* Sc6Si10O29 in P-1: an optimally tuned hybrid (PBE-based) theoretical band gap indirectness (E_dir − Eg) from the optimally tuned hybrid 0.21 eV, tuned short-range Fock exchange fraction α 33.9 %, quadratic spread of the Wannier function used to tune the functional 0.92 Å²